Calculated properties

Cu(111) (clean surface), reaction HfCp(NMe2)3 → Hf(C5H5)(NMe2)2* + NMe2* (HfCp(NMe2)3 = (cyclopentadienyl)tris(dimethylamido)hafnium) at a full inhibitor layer of methanesulfonic acid (bound by MeSO3H → CH3SO3* + ½ H2; 5.4 per nm²), less one molecule per cell,, lateral cell area 1.48 nm², under 10 Pa of gas by transition-state theory on r2SCAN+rVV10 (remark: not checked against measurements; an unconfirmed saddle; the inhibitors move aside, over an unknown barrier; the product can fall back, so it assumes a further step that takes 1 s; the reference layer relaxed to a lower form; with estimated vibrations) => log10 of the site-normalised net rate (s⁻¹) at 150 °C, parallel reactions not considered -25.3, log10 of the site-normalised net rate (s⁻¹) at 250 °C, parallel reactions not considered -23.7, log10 of the site-normalised net rate (s⁻¹) at 350 °C, parallel reactions not considered -22.7
W(110) (clean surface), reaction Hf(MeCp)2Me(OMe) → Hf(MeCp)2(OMe)* + Me* (Hf(MeCp)2Me(OMe) = methoxo(methyl)bis(methylcyclopentadienyl)hafnium) at a full inhibitor layer of 3-hexyne (bound by hexyne → C6H9* + ½ H2; 3.4 per nm²), lateral cell area 1.48 nm², under 10 Pa of gas by transition-state theory on rev-vdW-DF2//r2SCAN+rVV10 (remark: not checked against measurements; a product has no bond to the surface, and might desorb; with estimated vibrations) => log10 of the site-normalised net rate (s⁻¹) at 150 °C, parallel reactions not considered -32.3, log10 of the site-normalised net rate (s⁻¹) at 250 °C, parallel reactions not considered -27.1, log10 of the site-normalised net rate (s⁻¹) at 350 °C, parallel reactions not considered -23.6
amorphous Al2O3 with 7.2 OH per nm², reaction Mo(MeCp)(CO)2(NO) → Mo(MeCp)(CO)(NO)* + CO (Mo(MeCp)(CO)2(NO) = dicarbonyl(methylcyclopentadienyl)(nitrosyl)molybdenum) at a full inhibitor layer of aniline (bound by aniline + OH* → C6H6N* + H2O; 4.5 per nm²), less one molecule per cell,, 1.11 nm² cell, gas at 10 Pa by transition-state theory on rev-vdW-DF2//r2SCAN+rVV10 (remark: not checked against measurements; a higher saddle may lie on the way; from a constrained structure, not a true saddle; one patch of a glass that a learned potential made; the constraint may raise the top; the slab has a lower form; the true top may be higher; with estimated vibrations) => log10 of the site-normalised net rate (s⁻¹) at 150 °C, parallel reactions not considered -43.7, log10 of the site-normalised net rate (s⁻¹) at 250 °C, parallel reactions not considered -35.9, log10 of the site-normalised net rate (s⁻¹) at 350 °C, parallel reactions not considered -30.5
amorphous SiO2 with 4.1 OH per nm², reaction OH* + triazole → C2H2N3* + H2O (triazole = 1,2,4-triazole), 1.45 nm² cell, gas at 10 Pa by transition-state theory on optB88-vdW//r2SCAN+rVV10 (remark: r2SCAN+rVV10 missed its lab check on sticking probabilities; one patch of a glass that a learned potential made; the slab has a lower form) => log10 of the site-normalised net rate (s⁻¹) at 150 °C, parallel reactions not considered -5.5, log10 of the site-normalised net rate (s⁻¹) at 250 °C, parallel reactions not considered -3.3, log10 of the site-normalised net rate (s⁻¹) at 350 °C, parallel reactions not considered -3.0, log10 of the site-normalised net rate (s⁻¹) at 450 °C, parallel reactions not considered -2.8
Ru(0001) (clean surface), reaction Ru(tmm)(CO)3 → C7H5O3Ru* + H* (by C-H scission; Ru(tmm)(CO)3 = tricarbonyl(trimethylenemethane)ruthenium) at a full inhibitor layer of 1,2,4-triazole (bound by triazole → C2H3N3*; 3.8 per nm²), lateral cell area 1.57 nm², under 10 Pa of gas by transition-state theory on r2SCAN+rVV10 (remark: not checked against measurements; assumes that the H is carried off; with estimated vibrations) => log10 of the site-normalised net rate (s⁻¹) at 150 °C, parallel reactions not considered -5.7, log10 of the site-normalised net rate (s⁻¹) at 250 °C, parallel reactions not considered -4.8, log10 of the site-normalised net rate (s⁻¹) at 350 °C, parallel reactions not considered -4.2
amorphous HfO₂ with 6.7 OH/nm², reaction O-H* + HfCl4 → O-HfCl3* + HCl at a full inhibitor layer of benzenethiol (bound by PhSH + OH* → C6H5S* + H2O; 4.2 per nm²), lateral cell area 1.19 nm², under 10 Pa of gas by transition-state theory on r2SCAN+rVV10 (remark: not checked against measurements; from a constrained structure, not a true saddle; one patch of a glass that a learned potential made; other bonds change too; with estimated vibrations) => log10 of the site-normalised net rate (s⁻¹) at 150 °C, parallel reactions not considered -17.5, log10 of the site-normalised net rate (s⁻¹) at 250 °C, parallel reactions not considered -14.4, log10 of the site-normalised net rate (s⁻¹) at 350 °C, parallel reactions not considered -12.2
amorphous Si₃N₄ surface with 4.3 NH₂ nm⁻² and 4.3 NH nm⁻², reaction N-H* + Hf(NMe2)4 → N-Hf(NMe2)3* + HNMe2 (Hf(NMe2)4 = tetrakis(dimethylamido)hafnium) at a full inhibitor layer of benzotriazole (bound by benzotriazole + NH2* → C6H4N3* + NH3; 3.4 per nm²), less one molecule per cell,, lateral cell area 1.16 nm², under 10 Pa of gas by transition-state theory on optB88-vdW//r2SCAN+rVV10 (remark: not checked against measurements; its edge-sharing tetrahedra may be unusually reactive; one patch of a glass that a learned potential made; the slab has a lower form; with estimated vibrations) => log10 of the site-normalised net rate (s⁻¹) at 150 °C, parallel reactions not considered -11.7, log10 of the site-normalised net rate (s⁻¹) at 250 °C, parallel reactions not considered -10.5, log10 of the site-normalised net rate (s⁻¹) at 350 °C, parallel reactions not considered -9.9
H-terminated 4H-SiC(0001) (one H per surface Si atom), reaction Si-H* + SiMe3(NMe2) → Si-NMe2* + SiHMe3 (SiMe3(NMe2) = (dimethylamino)trimethylsilane), lateral cell area 0.98 nm², under 10 Pa of gas by transition-state theory on rev-vdW-DF2//r2SCAN+rVV10 (remark: this method missed its lab check on sticking probabilities; on the hexagonally stacked one of this polytype's two terraces; with estimated vibrations) => log10 of the site-normalised net rate (s⁻¹) at 150 °C, parallel reactions not considered -39.2, log10 of the site-normalised net rate (s⁻¹) at 250 °C, parallel reactions not considered -32.2, log10 of the site-normalised net rate (s⁻¹) at 350 °C, parallel reactions not considered -27.4, log10 of the site-normalised net rate (s⁻¹) at 450 °C, parallel reactions not considered -24.0
hydroxylated monoclinic ZrO₂ (1̄11) surface with a bridging OH density of 4.5 nm⁻², reaction C4H12NOSi* + H2 → C4H13NOSi + H* at a full inhibitor layer of bis(dimethylamino)dimethylsilane (bound by SiMe2(NMe2)2 + H* → SiC4H12N* + C2H7N; 2.3 per nm²), lateral cell area 1.33 nm², under 10 Pa of gas by transition-state theory on rev-vdW-DF2//r2SCAN+rVV10 (remark: r2SCAN+rVV10 missed its lab check on layers' densities and losses; a higher saddle may lie on the way; other bonds change too; with estimated vibrations) => log10 of the site-normalised net rate (s⁻¹) at 150 °C, parallel reactions not considered -20.6, log10 of the site-normalised net rate (s⁻¹) at 250 °C, parallel reactions not considered -14.9, log10 of the site-normalised net rate (s⁻¹) at 350 °C, parallel reactions not considered -11.4, log10 of the site-normalised net rate (s⁻¹) at 450 °C, parallel reactions not considered -9.5
amorphous MoO3 with 4.1 OH per nm² (a model of molybdenum's native oxide), reaction O-H* + MoOF4 → O-MoF4(OH)*, 1.46 nm² cell, gas at 10 Pa by transition-state theory on HSE06-D3(BJ)//r2SCAN+rVV10 (remark: r2SCAN+rVV10 missed its lab check on sticking probabilities; an upper limit; from a constrained structure, not a true saddle; one patch of a glass that a learned potential made; the product can fall back, so it assumes a further step that takes 1 s; with estimated vibrations) => log10 of the site-normalised net rate (s⁻¹) at 150 °C, parallel reactions not considered -12.9, log10 of the site-normalised net rate (s⁻¹) at 250 °C, parallel reactions not considered -13.0, log10 of the site-normalised net rate (s⁻¹) at 350 °C, parallel reactions not considered -13.0, log10 of the site-normalised net rate (s⁻¹) at 450 °C, parallel reactions not considered -13.0
Mo(110) (clean surface), reaction MoCp2H2 → MoH(C5H5)2* + H* (MoCp2H2 = bis(cyclopentadienyl)dihydridomolybdenum) at a full inhibitor layer of aniline (bound by aniline → C6H6N* + ½ H2; 2.6 per nm²), lateral cell area 1.54 nm², under 10 Pa of gas by transition-state theory on rev-vdW-DF2//r2SCAN+rVV10 (remark: not checked against measurements; a spectator ligand has slipped on or left its metal; assumes that the H is carried off; from a constrained structure, not a true saddle; the inhibitors move aside, over an unknown barrier; with estimated vibrations) => log10 of the site-normalised net rate (s⁻¹) at 150 °C, parallel reactions not considered -30.5, log10 of the site-normalised net rate (s⁻¹) at 250 °C, parallel reactions not considered -25.0, log10 of the site-normalised net rate (s⁻¹) at 350 °C, parallel reactions not considered -21.2
amorphous WO₃ with 4.1 × 10¹⁴ OH/cm² (model of W native oxide), reaction O-H* + Ru(tmm)(CO)3 → O-Ru(CO)3(tmm·H)* (Ru(tmm)(CO)3 = tricarbonyl(trimethylenemethane)ruthenium) at a full inhibitor layer of acetic acid (bound by AcOH + OH* → C2H3O2* + H2O; 3.4 per nm²), lateral cell area 1.46 nm², under 10 Pa of gas by transition-state theory on HSE06-D3(BJ)//r2SCAN+rVV10 (remark: not checked against measurements; an unconfirmed saddle; one patch of a glass that a learned potential made; the product can fall back, so it assumes a further step that takes 1 s; with estimated vibrations) => log10 of the site-normalised net rate (s⁻¹) at 150 °C, parallel reactions not considered -20.9, log10 of the site-normalised net rate (s⁻¹) at 250 °C, parallel reactions not considered -19.6, log10 of the site-normalised net rate (s⁻¹) at 350 °C, parallel reactions not considered -18.7
bare TiN(100) surface, reaction SiMe3(OMe) → SiMe3* + OMe* (SiMe3(OMe) = methoxytrimethylsilane), lateral cell area 1.16 nm², under 10 Pa of gas by transition-state theory on r2SCAN+rVV10 (remark: this method missed its lab check on sticking probabilities; a higher saddle may lie on the way; no saddle was found; the path is probably at a poor site; the product can fall back, so it assumes a further step that takes 1 s) => log10 of the site-normalised net rate (s⁻¹) at 150 °C, parallel reactions not considered -5.7, log10 of the site-normalised net rate (s⁻¹) at 250 °C, parallel reactions not considered -7.4, log10 of the site-normalised net rate (s⁻¹) at 350 °C, parallel reactions not considered -8.6, log10 of the site-normalised net rate (s⁻¹) at 450 °C, parallel reactions not considered -9.4
amorphous Ta₂O₅ with 4.7 OH/nm², reaction O-H* + Ru(EtCp)(NC4H4) → O-Ru(NC4H4)* + EtCpH (Ru(EtCp)(NC4H4) = (ethylcyclopentadienyl)(pyrrolyl)ruthenium), lateral cell area 1.27 nm², under 10 Pa of gas by transition-state theory on ωB97M-V//r2SCAN+rVV10 (remark: r2SCAN+rVV10 missed its lab check on sticking probabilities; one patch of a glass that a learned potential made; the product can fall back, so it assumes a further step that takes 1 s; the slab has a lower form; with estimated vibrations) => log10 of the site-normalised net rate (s⁻¹) at 150 °C, parallel reactions not considered -21.2, log10 of the site-normalised net rate (s⁻¹) at 250 °C, parallel reactions not considered -13.9, log10 of the site-normalised net rate (s⁻¹) at 350 °C, parallel reactions not considered -8.9, log10 of the site-normalised net rate (s⁻¹) at 450 °C, parallel reactions not considered -6.4
amorphous InGaZnO₄ with 6.9 OH/nm², reaction Ru(tmm)(CO)3 → Ru(tmm)(CO)2* + CO (Ru(tmm)(CO)3 = tricarbonyl(trimethylenemethane)ruthenium) at a full inhibitor layer of butanethiol (bound by BuSH + OH* → C4H9S* + H2O; 5.2 per nm²), less one molecule per cell,, lateral cell area 1.16 nm², under 10 Pa of gas by transition-state theory on rev-vdW-DF2//r2SCAN+rVV10 (remark: not checked against measurements; a higher saddle may lie on the way; no saddle was found; one patch of a glass that a learned potential made; the products lie above the transition state; the slab has a lower form; with estimated vibrations) => log10 of the site-normalised net rate (s⁻¹) at 150 °C, parallel reactions not considered -30.2, log10 of the site-normalised net rate (s⁻¹) at 250 °C, parallel reactions not considered -24.5, log10 of the site-normalised net rate (s⁻¹) at 350 °C, parallel reactions not considered -20.6
amorphous TiO₂ with 4.1 OH/nm², reaction O-H* + HfCp2Me2 → O-Hf(C5H5)2Me* + CH4 (HfCp2Me2 = bis(cyclopentadienyl)dimethylhafnium), lateral cell area 1.46 nm², under 10 Pa of gas by transition-state theory on ωB97M-V//r2SCAN+rVV10 (remark: r2SCAN+rVV10 missed its lab check on sticking probabilities; one patch of a glass that a learned potential made) => log10 of the site-normalised net rate (s⁻¹) at 150 °C, parallel reactions not considered 4.1, log10 of the site-normalised net rate (s⁻¹) at 250 °C, parallel reactions not considered 3.9, log10 of the site-normalised net rate (s⁻¹) at 350 °C, parallel reactions not considered 3.2, log10 of the site-normalised net rate (s⁻¹) at 450 °C, parallel reactions not considered 2.5